Simulation summary

We ran DFT (PBEsol) on a neutral Mg vacancy in MgScPd6 in P4/mmm (32-atom cell) and found that its near-Fermi-level density of states (DOS, window half-width ≈ 0.4 eV) is 0.873 states/eV per atom.
When an In dopant on a Cu site (site 2 of 2) in Cu3AsS4 in Pmn21, orthorhombic (1 in every 12 substituted) is calculated with SOGGA (remark: doubtful: it includes the strain energy of another functional's geometry), the ΔE_sub is 0.46 eV.